At the LDA level, orthorhombic Sc2ZrAs2S2 (Pmmm) (+1.5% biaxial strain in the (010) plane) shows a volume of 20.7 Å³ per atom.
According to HSE06, cubic Eu3CoO4 (Pm-3m) has a largest spin moment on one atom of 6.527 μB.
At the PBE level, monoclinic ordered Co2Hf0.5Zr0.5Si2 (C2/m) shows a density of states within about 0.2 eV of the Fermi level of 0.514 states/eV per atom.
According to PBE, monoclinic Te2P2O9 (Cc) (+1% uniaxial strain along [100]) (remark: doubtful) has a mean electron mass of 2.22 electron masses.